The (10-11) surface of AgCu2Al4 in R-3m (12.0 Å film) was studied in HSE06, where its calculated energy band gap equals 0.00 eV.